La2Ni2Si (Cmcm, No. 63) | DFT-PBEsol | shear modulus G: 17 GPa | Young's modulus: 46 GPa
Mg4As2Te (R-3m) | DFT (r2SCAN) | shear modulus G: 13 GPa | Young's modulus: 35 GPa
Tl6Ti2O7 (R-3) | r2SCAN+rVV10 | shear modulus G: 20 GPa | Young's modulus: 51 GPa
K2CdO2 (P21/c) | DFT (r2SCAN) | shear modulus G: 17 GPa | Young's modulus: 45 GPa
Ba3Ir4Zn4 (I-43m, No. 217) | DFT (r2SCAN) | shear modulus G: 41 GPa | Young's modulus: 106 GPa
Zr4Cu4In3Sn (P-43m, No. 215) | DFT (r2SCAN) | shear modulus G: 67 GPa | Young's modulus: 167 GPa
OsSbAs (Pmn21, No. 31) | r2SCAN+rVV10 | shear modulus G: 114 GPa | Young's modulus: 278 GPa
CaFeO2 (R-3m, No. 166) | DFT (r2SCAN) | shear modulus G: 59 GPa | Young's modulus: 155 GPa
Sc4AsSe3 (P-3m1, No. 164) | DFT (r2SCAN) | shear modulus G: 57 GPa | Young's modulus: 140 GPa
CdSeS (P213, No. 198) | r2SCAN+rVV10 | shear modulus G: 25 GPa | Young's modulus: 66 GPa
HgCd3In8Se16 (P-42m, No. 111) | r2SCAN+rVV10 | shear modulus G: 17 GPa | Young's modulus: 44 GPa
Ni3SnGe2 (P6/mmm) | DFT (LDA) | shear modulus G: 66 GPa | Young's modulus: 174 GPa
chalcopyrite AgGaS2 (I-42d) | r2SCAN+rVV10 | shear modulus G: 18 GPa | Young's modulus: 50 GPa; vs observed: shear modulus 19 GPa, Young's modulus 52 GPa
TaNbSi (Pnma, No. 62) | DFT (r2SCAN) | shear modulus G: 117 GPa | Young's modulus: 296 GPa
TlAgMgHgSe4 (I-4, No. 82) | DFT (r2SCAN) | shear modulus G: 14 GPa | Young's modulus: 38 GPa
V2O5 (P4/n, No. 85) | r2SCAN+D4 | shear modulus G: 35 GPa | Young's modulus: 79 GPa
Ca3Ga3TaSi2O14 (P321) | DFT (r2SCAN) | shear modulus G: 41 GPa | Young's modulus: 110 GPa
MnFeCo6 (Amm2) | DFT (r2SCAN) | shear modulus G: 107 GPa | Young's modulus: 270 GPa
MoO3 (Cc, No. 9) | DFT (r2SCAN) | shear modulus G: 33 GPa | Young's modulus: 86 GPa
ScHfN (R3m) | DFT (LDA) | shear modulus G: 80 GPa | Young's modulus: 205 GPa
Os2GaAl3 (C2, No. 5) | r2SCAN+rVV10 | shear modulus G: 125 GPa | Young's modulus: 313 GPa
CaMn2O4 (P-6, No. 174) | r2SCAN+U | shear modulus G: 54 GPa | Young's modulus: 140 GPa
Sc3GeN (Pm-3m, No. 221) | DFT (r2SCAN) | shear modulus G: 87 GPa | Young's modulus: 212 GPa
LaPt3Ga2 (P6/mmm, No. 191) | DFT (r2SCAN) | shear modulus G: 74 GPa | Young's modulus: 192 GPa